First-principles data

Q: What does revPBE0 give for rhombohedral SrB2PtO6 (space group R-3)?
A: The calculated E_gap is 4.81 eV.

Q: What does DFT (PBEsol) give for TiNiSi4 (space group P4/mmm) (+1.6% biaxial strain in the (100) plane)?
A: The volume per atom is 14.7 A^3/atom.

Q: What does WC give for orthorhombic TiRh5 (space group Cmmm) (under an applied pressure of 5 GPa)?
A: The density of states N(E) averaged over approximately E_F ± 0.2 eV is 1.064 states/eV per atom.

Q: What does hybrid DFT (HSE06) give for ScAgZnSn (space group Pmmm)?
A: The incompressibility is 78 GPa.

Q: What does DFT (PBEsol) give for trigonal GeSiC (space group P3m1) (uniaxially strained by -3% along [0001])?
A: The volume per atom is 13.7 A^3/atom.

Task: estimate the PET-OMat-S (machine-learned potential) result for rhombohedral Si5Ge3Sn2 (space group R3m) (under an applied pressure of 1 GPa) (remark: without LO-TO splitting).
Answer: maximum zone-center phonon frequency (no LO-TO splitting) 476 cm⁻¹

Task: estimate the PET-OMAD-S (machine-learned potential) result for monoclinic GaAl3As2PSb (space group Pm) (+1% equibiaxial strain in (001)).
Answer: lowest optical phonon frequency at Γ (imaginary shown as negative) 52.61 cm⁻¹

Task: estimate the DFT (PBEsol) result for hexagonal W2RuAl3 (space group P63/mmc).
Answer: elastic tensor component C33 416.8 GPa, elastic tensor component C44 121.9 GPa, polycrystalline Poisson's ratio ν (Hill average) 0.257, polycrystalline P-wave velocity 5.940 km s⁻¹, polycrystalline shear wave velocity 3.398 km s⁻¹ and Debye temperature (elastic) 464.0 K

Q: What does CAM-B3LYP give for CdAlSbSe (space group R3m)?
A: The calculated E_gap is 3.67 eV.

Task: estimate the HSE12 result for C38-type MnAlGe (+1% equibiaxial strain in (110)).
Answer: density of states N(E) averaged over approximately E_F ± 0.2 eV 0.219 states/eV per atom, spin polarization ratio near the Fermi energy 9.15 % and max. atomic spin moment m_s 4.049 μB
As measured, unstrained MnAlGe (Cu2Sb type, P4/nmm) has an ordered moment of 1.7 μB (for Mn, M(I) site).

Q: What does DFT (PBEsol) give for TaCo3Zn2 (space group P4/mmm)?
A: The incompressibility is 201 GPa.

Q: What does PET-MAD-S 1.6 (machine-learned potential) give for tetragonal BaGaAlSe4 (space group P4/nbm)?
A: The incompressibility is 29 GPa.